According to PET-OMat-S+D3(BJ) (machine-learned potential), C24H18N6 [P-1] (biaxial ε_∥ = -1.2%, (010) plane) (remark: doubtful: it relaxed to a cell whose proportions differ from the given one's by over 8%) has an energy relative to the unstrained structure of 0.177 meV per atom and an average in-plane stress (σ_xx + σ_yy)/2 (tensile > 0) of -0.079 GPa.
At the PET-MAD-S 1.6 (machine-learned potential) level, Sc3Ga2InN6 [Amm2] (biaxial ε_∥ = -2%, (001) plane) shows an energy relative to the unstrained structure of 8.015 meV per atom and an average in-plane stress (σ_xx + σ_yy)/2 (tensile > 0) of -5.100 GPa.
According to PET-OMat-S (machine-learned potential), VMoNi8 [P4/m] (-0.8% uniaxial strain along [100]) has an energy relative to the unstrained structure of 0.388 meV per atom and an applied uniaxial stress (σ > 0 for tension) of -1.333 GPa.
At the MACE-MPA-0 (machine-learned potential) level, ZnCdBeSe3 [Imm2] (uniaxial strain ε = -3.6% along [010]) shows an energy relative to the unstrained structure of 7.467 meV per atom and an applied uniaxial stress (σ > 0 for tension) of -2.856 GPa.
According to PET-OMat-S (machine-learned potential), Mo6AlNb [P4/mmm] (biaxial ε_∥ = +1.5%, (001) plane) has an energy relative to the unstrained structure of 6.519 meV per atom and an average in-plane stress (σ_xx + σ_yy)/2 (tensile > 0) of 4.324 GPa.
At the PET-OMat-S+D3(BJ) (machine-learned potential) level, C2Cl4N3P [Cmcm] (biaxial ε_∥ = -0.75%, (010) plane) shows an energy relative to the unstrained structure of 0.132 meV per atom and an average in-plane stress (σ_xx + σ_yy)/2 (tensile > 0) of -0.147 GPa.
At the PET-OMAD-S (machine-learned potential) level, Rh5Hf [Cmmm] (biaxial ε_∥ = +3%, (100) plane) shows an energy relative to the unstrained structure of 26.48 meV per atom and an average in-plane stress (σ_xx + σ_yy)/2 (tensile > 0) of 9.498 GPa.
At the PBEsol level, Ga3In2P4As [Cm] (uniaxial strain ε = -1% along [100]) shows an energy relative to the unstrained structure of 0.932 meV per atom and an applied uniaxial stress (σ > 0 for tension) of -1.251 GPa.